Calculated properties

Task: estimate the DFT (PBEsol) result for LaSc3O6 (space group Imm2, #44) (+0.5% biaxial strain in the (010) plane).
Answer: mean electron effective mass 1.71 m_e

Task: estimate the HSE06 hybrid DFT result for CdZnGeSe4 (space group I-4, #82).
Answer: mean electron effective mass 0.17 m_e

Task: estimate the TASK result for AlB4N5 (space group I-4, #82) (+3% uniaxial strain along [001], other dimensions held).
Answer: mean electron effective mass 0.39 m_e

Task: estimate the r2SCAN meta-GGA result for CdZrN2 (space group P3m1, #156).
Answer: mean electron effective mass 0.28 m_e

Q: What does DFT-LDA give for 2H-WTe2 (at 2 GPa)?
A: The mean electron effective mass is 0.35 m_e.

Q: What does GLLB-SC give for ordered Hg0.2Zn0.8Se0.2Te0.8 (space group Cm, #8)?
A: The mean electron effective mass is 0.07 m_e.

Task: estimate the DFT (PBEsol) result for SrTeWO6 (space group P3, #143) (on the lattice of BaTeWO6).
Answer: mean electron effective mass 4.54 m_e

Task: estimate the r2SCAN meta-GGA result for HgMgS2 (space group R3m).
Answer: mean electron effective mass 0.14 m_e

Q: What does DFT (PBEsol) give for Pb5MgSe3Te3 (space group P3m1, #156) (remark: doubtful: the gap is so narrow that the bands may be inverted)?
A: The mean electron effective mass is 0.18 m_e.

Q: What does DFT-LDA give for WZ GaAs?
A: The mean electron effective mass is 0.03 m_e.
Experimentally, GaAs (zinc blende, F-43m) has an electron mass of 0.067 m_e (0 K).

Q: What does DFT (PBEsol) give for LiCuZnHfS4 (space group P222, #16) (-1% uniaxial strain along [010])?
A: The mean electron effective mass is 0.49 m_e.

Q: What does rVV10 give for C6H14N2Te10 (space group P-1)?
A: The mean electron effective mass is 0.45 m_e.

Task: estimate the rVV10 result for α-CF4 (at 1 GPa).
Answer: mean electron effective mass 0.66 m_e

Task: estimate the r2SCAN meta-GGA result for ordered AlAs0.375Sb0.625 (space group R3m, #160).
Answer: mean electron effective mass 0.19 m_e

Q: What does HLE17 give for K2TlPO4 (space group Imm2, #44) (-1.5% biaxial strain in the (001) plane) (remark: doubtful)?
A: The mean electron effective mass is 1.23 m_e.

Task: estimate the DFT (PBEsol) result for Ga4Al3P4As3 (space group Imm2, #44).
Answer: mean electron effective mass 0.37 m_e

Q: What does r2SCAN meta-GGA give for PbGe3O8 (space group C2/m) (+0.8% uniaxial strain along [010])?
A: The mean electron effective mass is 0.18 m_e.

Q: What does optB88-vdW give for CsRbAgBi (space group Amm2, #38)?
A: The mean electron effective mass is 0.18 m_e.

Task: estimate the rev-vdW-DF2 result for CSe2 (space group Pa-3, #205).
Answer: mean electron effective mass 1.71 m_e

Q: What does r2SCAN meta-GGA give for ordered Mg0.6Hg0.4Se0.2Te0.8 (space group R3m, #160)?
A: The mean electron effective mass is 0.09 m_e.

Task: estimate the HLE17 result for Mg2HgS2Te (space group Cmc21, #36).
Answer: mean electron effective mass 0.29 m_e

Task: estimate the MVS result for ordered Sn0.5Ge2.5N4 (space group F-43m, #216) (on the lattice of SnSi5N8).
Answer: mean electron effective mass 0.38 m_e

Task: estimate the r2SCAN meta-GGA result for Cs2PbHgCl6 (space group Fm-3m, #225) (-2.4% uniaxial strain along [111]) (remark: doubtful).
Answer: mean electron effective mass 0.29 m_e

Task: estimate the r²SCAN+SOC result for Ca2AsI (space group P3m1, #156).
Answer: mean electron effective mass 0.76 m_e